r2SCAN+rVV10 predicts that C8H4MnO4 (space group P2/c) has a number of electrons in occupied 3d states per Mn atom of 5.2, a DOS-weighted average of E − E_VBM over occupied Mn 3d states of -1.61 eV, a number of electrons in occupied 1s states per H atom of 0.7, a DOS-weighted average of E − E_VBM over occupied H 1s states of -6.64 eV, a number of electrons in occupied 2p states per C atom of 2.5 and a DOS-weighted average of E − E_VBM over occupied C 2p states of -5.78 eV.
r2SCAN predicts that CdTiP2O8 (space group C2/m, monoclinic) has a number of electrons in occupied 4d states per Cd atom of 9.9, a DOS-weighted average of E − E_VBM over occupied Cd 4d states of -6.34 eV, a number of electrons in occupied 3d states per Ti atom of 1.9, a DOS-weighted average of E − E_VBM over occupied Ti 3d states of -4.22 eV, a number of electrons in occupied 3p states per P atom of 1.0 and a DOS-weighted average of E − E_VBM over occupied P 3p states of -5.31 eV.
r2SCAN+rVV10 predicts that AcCa2TlTe4 (space group P2/m, monoclinic) has a number of electrons in occupied 6s states per Tl atom of 1.9, a DOS-weighted average of E − E_VBM over occupied Tl 6s states of -4.34 eV, a number of electrons in occupied 6p states per Tl atom of 1.2, a number of electrons in occupied 6d states per Ac atom of 1.8, a number of electrons in occupied 5f states per Ac atom of 0.4 and a DOS-weighted average of E − E_VBM over occupied Ac 5f states of -3.10 eV.
r2SCAN predicts that Pt3IrNi12 (space group P4/mmm, tetragonal) has a number of electrons in occupied 3d states per Ni atom of 8.7, a DOS-weighted average of E − EF over occupied Ni 3d states of -2.29 eV, a number of electrons in occupied 5d states per Ir atom of 8.1, a DOS-weighted average of E − EF over occupied Ir 5d states of -3.43 eV, a number of electrons in occupied 5d states per Pt atom of 9.1 and a DOS-weighted average of E − EF over occupied Pt 5d states of -3.95 eV.
r2SCAN predicts that Sn4TaTi (space group I4/mcm, tetragonal) has a number of electrons in occupied 5p states per Sn atom of 2.7 and a DOS-weighted average of E − EF over occupied Sn 5p states of -2.85 eV.
r2SCAN+rVV10 gives Cs2PaBr2Cl4 (space group C2/m) a number of electrons in occupied 5p states per Cs atom of 6.0, a DOS-weighted average of E − E_VBM over occupied Cs 5p states of -8.80 eV, a number of electrons in occupied 6d states per Pa atom of 2.2, a number of electrons in occupied 5f states per Pa atom of 1.8, a DOS-weighted average of E − E_VBM over occupied Pa 5f states of -1.56 eV and a number of electrons in occupied 4p states per Br atom of 5.4.
r2SCAN gives CoTbGe (space group Pnma, orthorhombic) a number of electrons in occupied 4p states per Ge atom of 3.1 and a DOS-weighted average of E − EF over occupied Ge 4p states of -2.86 eV.
r2SCAN+rVV10 predicts that C5H5CoN2S2 (space group P21/c, monoclinic) has a number of electrons in occupied 3d states per Co atom of 7.6, a DOS-weighted average of E − E_VBM over occupied Co 3d states of -1.20 eV, a number of electrons in occupied 2p states per C atom of 2.8, a DOS-weighted average of E − E_VBM over occupied C 2p states of -5.02 eV, a number of electrons in occupied 2p states per N atom of 3.7 and a DOS-weighted average of E − E_VBM over occupied N 2p states of -3.07 eV.
r2SCAN+U gives TiZrCuO5 (space group P212121, orthorhombic) a number of electrons in occupied 3d states per Cu atom of 9.2, a DOS-weighted average of E − E_VBM over occupied Cu 3d states of -3.22 eV, a number of electrons in occupied 4d states per Zr atom of 1.7, a DOS-weighted average of E − E_VBM over occupied Zr 4d states of -3.79 eV, a number of electrons in occupied 3d states per Ti atom of 1.9 and a DOS-weighted average of E − E_VBM over occupied Ti 3d states of -3.85 eV.
r2SCAN predicts that Sm2Ti2O5S2 (space group I4/mmm) has a number of electrons in occupied 5d states per Sm atom of 1.6, a DOS-weighted average of E − E_VBM over occupied Sm 5d states of -3.51 eV, a number of electrons in occupied 3d states per Ti atom of 2.0, a DOS-weighted average of E − E_VBM over occupied Ti 3d states of -4.74 eV, a number of electrons in occupied 2p states per O atom of 4.9 and a DOS-weighted average of E − E_VBM over occupied O 2p states of -3.91 eV.
r2SCAN predicts that NbTa2P (space group Cmcm, orthorhombic) has a number of electrons in occupied 5d states per Ta atom of 4.1, a DOS-weighted average of E − EF over occupied Ta 5d states of -2.74 eV, a number of electrons in occupied 4d states per Nb atom of 4.3, a DOS-weighted average of E − EF over occupied Nb 4d states of -2.52 eV, a number of electrons in occupied 3p states per P atom of 3.5 and a DOS-weighted average of E − EF over occupied P 3p states of -5.49 eV.
r2SCAN gives Ag4MgCa5 (space group P4/mmm, tetragonal) a number of electrons in occupied 4d states per Ag atom of 9.9 and a DOS-weighted average of E − EF over occupied Ag 4d states of -5.01 eV.
r2SCAN gives Ga3V (space group I4/mmm, tetragonal) a number of electrons in occupied 3d states per V atom of 4.1, a DOS-weighted average of E − EF over occupied V 3d states of -1.73 eV, a number of electrons in occupied 4s states per Ga atom of 1.0, a DOS-weighted average of E − EF over occupied Ga 4s states of -6.99 eV, a number of electrons in occupied 4p states per Ga atom of 2.1 and a DOS-weighted average of E − EF over occupied Ga 4p states of -4.66 eV.
r2SCAN gives La2PtAgGe4 (space group Amm2) a number of electrons in occupied 4d states per Ag atom of 9.7, a DOS-weighted average of E − EF over occupied Ag 4d states of -5.77 eV, a number of electrons in occupied 4s states per Ge atom of 1.4, a DOS-weighted average of E − EF over occupied Ge 4s states of -8.80 eV, a number of electrons in occupied 4p states per Ge atom of 2.8 and a DOS-weighted average of E − EF over occupied Ge 4p states of -3.23 eV.
r2SCAN gives PaGaBaO5 (space group C2/c, monoclinic) a number of electrons in occupied 6d states per Pa atom of 1.6, a DOS-weighted average of E − E_VBM over occupied Pa 6d states of -2.70 eV, a number of electrons in occupied 5f states per Pa atom of 1.5, a DOS-weighted average of E − E_VBM over occupied Pa 5f states of -1.52 eV, a number of electrons in occupied 2p states per O atom of 4.8 and a DOS-weighted average of E − E_VBM over occupied O 2p states of -1.67 eV.
r2SCAN predicts that Ta3W2Mo3 (space group Immm) has a number of electrons in occupied 5d states per Ta atom of 3.9, a DOS-weighted average of E − EF over occupied Ta 5d states of -2.22 eV, a number of electrons in occupied 5d states per W atom of 4.9, a DOS-weighted average of E − EF over occupied W 5d states of -2.54 eV, a number of electrons in occupied 4d states per Mo atom of 5.3 and a DOS-weighted average of E − EF over occupied Mo 4d states of -2.15 eV.